ωB97M-V//PBE0-D3(BJ) predicts that the gas-phase reaction SbF3 + NH3 → SbF2(NH2) + HF (remark: not checked against measurements) has a ΔrH(298 K) of 59.7 kJ/mol, a reaction Gibbs energy, ΔrG, at T = 298 K and p = 1 bar of 56 kJ/mol, a reaction Gibbs energy, ΔrG, at T = 500 K and p = 1 bar of 54 kJ/mol and a reaction Gibbs energy, ΔrG, at T = 700 K and p = 1 bar of 50 kJ/mol.
r2SCAN+rVV10 gives an N atom (in a molecule with no bond to the surface; bonded to 2 C and Hf; accepting an H bond from O; one of 3 alike) of intact adsorbed HfCp(NMe2)3 on α-cristobalite SiO₂(101) slab with single (Q3) silanols at a coverage of 4.9 nm⁻² (coverage 0.61 per nm²) a d_N-C of 1.47 Å, a d_N-Hf of 2.13 Å, a H···A contact length of the accepted hydrogen bond (D = O) of 1.57 Å and a perpendicular height above the outermost heavy atom of the adsorbate-free substrate of 2.3 Å.
B2GP-PLYP-D3(BJ)//ωB97X-D3(BJ) predicts that the gas-phase ion-pair formation e⁻ + Co(OAc) → Co⁺ + OAc⁻ + e⁻ (remark: not checked against measurements; spin-contaminated; an electronic state is unsure) has a minimum energy thermochemically required for the reaction at 0 K of 7.55 eV.
r²SCAN predicts that an O atom (bonded to 4 In; 2.93 Å from the defect) at an O vacancy (charge +2; the missing O was bonded to 2 In, 1 Ga and 1 Zn; nearest metals Ga at 1.7 Å, Zn at 2.1 Å, In at 2.4 Å, In at 2.5 Å and In at 3.5 Å) in amorphous In-Ga-Zn-O (In:Ga:Zn = 2:3:1) (remark: not checked against measurements; a learned potential made the glass; includes a lasting rearrangement of the glass; without the cell's charged background, about 0.2 eV higher per unit of positive charge; with the core hole its sign may differ) has an initial-state O 1s core-level binding energy shift relative to the O average in the defect-free film of -0.57 eV and a change in the atom's initial-state O 1s binding energy on introducing the defect of -0.15 eV.
RPBE//rev-vdW-DF2 predicts that the reaction Al(N(CH3)2)2F* → Al(N(CH3)2)F* + N(CH3)2* on Al/Rh-terminated RhAl(110) (remark: this method puts whole depositions too far uphill) has a ΔrE for separately adsorbed species of 0.24 eV.
r2SCAN+rVV10 gives adsorbed Fe cluster of size n = 2 on W(110) (lowest flat-lying form) a minimum intra-cluster Fe-Fe bond length of 2.62 Å, a shortest distance to a surface W atom of 2.42 Å, a cluster charge by Bader (QTAIM) partitioning of -0.04 e, a net spin magnetisation of the cluster by Hirshfeld partitioning of 6.0 μ_B and a binding energy of the cluster to the surface, relative to the free cluster in the same frozen geometry (positive if bound) of 7.67 eV.
LC-ωPBE-D3(BJ)/SMD//B3LYP-D4 predicts that the oxidative attack of aqueous H₂O₂, accompanied by the H₃O⁺ ion, on the Si–Ge bond of the SiH₂(GeH₃)-GeH₃ cluster representing SiGe (3 further explicit waters, etchant at 1 mol/L, its parts already together, one-step oxidation) (remark: this method missed its lab check) has a complexation free energy at 25 °C (reactant complex minus separated reactants) of 17.1 kJ/mol, a Gibbs energy of the transition state relative to the separated reactants (Si-O forms, Ge-O forms, Si-Ge breaks, O-O breaks and 2 H transfers, 25 °C) of 149.2 kJ/mol and a Gibbs free energy of the product complex relative to the separated reactants at 25 °C of -411.0 kJ/mol.
ωB97M(2) with measured sublimation enthalpies and rev-vdW-DF2's formation energy of the solid predicts that the reaction Cu(P(CH3)3)(acac)(g) + 3 Al(CH3)3(g) → CuAl2(s) + Al(acac)(CH3)2(g) + P(CH3)3(g) + 7/3 CH3CCH(g) + 35/6 H2(g) (acac: acetylacetonate) (remark: the same calculation in ωB97M-V missed its lab check) has a change in enthalpy on reaction, ΔH, at 298 K of 3.72 eV.